First-principles data

With r²SCAN+rVV10, we obtain for a regular Si-O bond near the interface of amorphous La2O3 on amorphous SiO2 (2.7 Å into the amorphous SiO2 from interface 1, total charge 0, reaction: Si-O + a free H atom → Si• + H-O) (remark: one path at one site in one model; an end point may not be fully relaxed; may include a change elsewhere in the stack; not checked against measurements) an energy of the final state relative to the neutral site alone and a free H atom of -0.17 eV.